DFT results

WMo3S4Te4 in Cm, neutral Te vacancy (site 1 of 4), 24-atom cell by DFT (PBEsol) => total spin magnetic moment of the cell 0.000 μ_B, maximum atom-resolved spin moment 0.000 μ_B
Cs3TeO3F3 in R3, Cl_O, on 1 of 9 sublattice sites by DD-PBE0 => calculated electronic gap between occupied and empty levels 3.625 eV, total spin magnetic moment of the cell 1 μ_B, maximum atom-resolved spin moment 0.166 μ_B
LiC2HO2 in P-1 by DFT (r2SCAN) => calculated E_gap 3.59 eV
Cd4HgS4Se in Cm, (010) surface, 4.2 Å film by AM05 (remark: doubtful: it includes the strain energy of another functional's geometry) => E_surf 0.29 J/m²